First-principles data

| Compound | Symmetry | System | Theory | Remark | Surface energy γ [J/m2] |
|---|---|---|---|---|---|
| GaIr | C2/m | (100) slab | r²SCAN | - | 1.3 |
| Cs4Zr15C12S6 | P-3 | (0001) surface | r2SCAN+rVV10 | - | 0.1 |
| Ge6NiSc2 | Cmce | (112) slab, spin-paired calculation | r2SCAN+rVV10 | - | 1.4 |
| Nb2Re | I4/mmm | (105) surface | r²SCAN | - | 3.0 |
| Al6GeOs4Zn | P2 | (100) slab | r²SCAN | - | 2.4 |
| lanthanum monoxide | P-3m1 | (10-10) slab | r2SCAN+rVV10 | - | 1.0 |
| Ba2FInSb2 | P2_12_12_1 | (012) slab | r2SCAN+rVV10 | - | 0.6 |
| Be4Cu6ThY | P6/mmm | (10-11) slab | r²SCAN | - | 1.7 |
| PmAl3 | P63/mmc | (30-31) surface | r²SCAN | - | 1.3 |
| Cs3SbO | P-4m2 | (001) surface | r2SCAN+rVV10 | may be polar | 0.3 |
| Hf3Th2 | Cmcm | (100) slab | r²SCAN | - | 1.1 |
| thorium pyrophosphate | Pca2_1 | (100) slab | r²SCAN | - | 0.6 |
| I2OsY2 | R-3m | (0001) slab | r2SCAN+rVV10 | - | 0.1 |
| Hf2Au2N | P-3m1 | (0001) surface | r²SCAN | - | 1.0 |
| CuMoO6V | C2/m | (11-2) slab | r2SCAN+U+rVV10 | - | 0.6 |
| Al2Ni6Zr3 | P-6m2 | (10-14) slab, spin-paired calculation | r²SCAN | - | 1.9 |
| Sc6O5F8 | Cm | (100) surface | r2SCAN+rVV10 | may be polar | 0.6 |
| PtW | P2/m | (001) slab | GGA-PBEsol | - | 1.6 |
| Hg3Li2Mg3S9Si | Cm | (132) slab | r²SCAN | - | 0.5 |
| cubic BaTiO3 | Pm-3m | (100) surface | r2SCAN+rVV10 | - | 1.4 |
| ordered Ga0.5Al0.5Sb | Pmn2_1 | (100) slab | r2SCAN+rVV10 | - | 0.7 |
| C2GdO4Ti4 | Cmcm | (130) slab | r²SCAN | - | 1.4 |
| BaGa4O7 | C2/c | (110) slab | r²SCAN | - | 1.1 |
| Bi2O3 | I213 | (211) surface | r²SCAN | perhaps lowered by a distortion | 0.3 |